First-principles data

Formula	System	Method	Remark	Result
the reaction MoH2Cp2* + O* → MoH2(cyclo[CCHCHCHCH])(Cp)* + OH* on Mo(321)	-	rev-vdW-DF2	this method puts whole depositions too far uphill	ΔE_rxn (species adsorbed separately) -0.70 eV
bare Cu(111)	reaction HfCl4 → HfCl3* + Cl* at a full inhibitor layer of 2,2,6,6-tetramethyl-3,5-heptanedione (enol) (bound by Hthd → C11H19O2* + ½ H2; 1.3 per nm²), 1.48 nm² cell	optB88-vdW//r2SCAN+rVV10	not checked against measurements; the inhibitors move aside, over an unknown barrier	reaction energy before product desorption, relative to the separated reactants -2.75 eV
the reaction CH2C(O)CHC(C)O* → CH2C(O)CHCC* + O* on Ru(10-11)	-	RPBE//rev-vdW-DF2	not checked against measurements	ΔE_rxn (species adsorbed separately) -0.86 eV
Langmuir–Hinshelwood step Al(CH3)3* + WF6* → Al(CH3)3F* + WF5* on W(110)	-	rev-vdW-DF2	this method puts whole depositions too far uphill; an adsorbed state has a lower form, perhaps behind a barrier; a pose with a barely broken bond is lower	ΔE_rxn (species adsorbed separately) -1.82 eV